Simulation summary

Task: estimate the PBEsol on rescaled r2SCAN geometries result for O at a vacancy trap on the Hf sublattice of B2Hf (space group P6/mmm, no. 191) (O coordinated by 1 B) (remark: not checked against measurements).
Answer: ZPE-uncorrected E_bind(O_i–vacancy) with attraction taken as positive 1.91 eV and trapping energy of interstitial oxygen at the vacancy (positive if trapping is favourable, including r2SCAN zero-point energy) 1.94 eV